Calculated properties

At the DFT (r2SCAN) level, TaRuTe₄ (space group #12) shows a K_0 of 26 GPa. According to hybrid DFT (HSE06), Sr₂LaH₅O (space group #44) has a theoretical minimum direct band gap of 3.29 eV, a theoretical E_g^SOC of 2.69 eV, a mass density of 3.83 g cm⁻³ and a formation energy with respect to competing phases of 36 meV atom⁻¹. At the r²SCANh level, Zn₄Be₁₂PoSe₁₅ (space group #8) shows a theoretical energy gap of 2.8 eV. At the DFT (r2SCAN) level, LuZr2TaPbC3 (space group P-6m2) shows an enthalpy of formation of -0.8 eV atom⁻¹. According to r²SCAN+rVV10, ordered MoTe₁.₅Se₀.₅ (space group #160) has a shear modulus of 29 GPa and a Young's modulus E of 70 GPa. At the DFT (r2SCAN) level, CuSi₂N₃ (space group #9) shows a K_0 of 227 GPa. At the DFT (r2SCAN) level, Sc₃TiAs₄(01-18) surface (space group #166) (remark: on (01−18), next to As and Sc) shows a H₂ dissociation barrier starting from the gas-phase molecule at the r2SCAN level of 1.76 eV, a r2SCAN activation energy for dissociation of adsorbed H₂ of 1.93 eV, a r2SCAN TS energy for H₂ dissociation relative to the gas-phase molecule and clean surface of 1.76 eV and a dissociative chemisorption energy of H₂ with fragments on neighbouring sites at the r²SCAN level of 1.76 eV. At the DFT (r2SCAN) level, Mn2SnO6 (space group P-31m) shows a largest atomic magnetic moment of 2.43 μB, a magnetization of 0.00 T and a magnetic energy difference ΔE = E_other − E_FM (lowest-energy other order) of -5 meV per magnetic atom. According to DFT (r2SCAN), ZrGe₂O₆ (space group #162) has a mass density of 5.87 g cm⁻³, a formation energy with respect to competing phases of 35 meV atom⁻¹ and a cohesive energy per atom of 5.83 eV atom⁻¹. At the r²SCAN+rVV10 level, Ag₂HgGeTeSe₃ (space group #8) shows a net magnetization of 0.0 μ_B/atom. At the DFT (r2SCAN) level, Pt2HgGa (space group P4/mmm) shows a net magnetization of 0.0 μ_B/atom. According to DFT-PBEsol, Ti2CrCo3Sb3 (space group Imm2) has a K_0 of 151 GPa.